Within r2SCAN+rVV10, PbTi2SnO6 (space group P4mm) is found to have a volume of 13 A^3/atom. Within DFT-PBE, a Ba1 Ga6 Y2(10-13) slab (space group P6/mmm) is found to have a surface energy per unit area of 0.8 J/m^2. Within RPBE, an Ir1 La1 P1(112) slab (space group I4₁md) is found to have a RPBE adsorption energy of C of 2.75 eV. Si: silicon with 1 B, 1 P and 1 H added, and 1 Si removed, in charge state +1, structure 9fe900 was studied in PBEsol, where its energy referenced to the starting point equals -0.58 eV.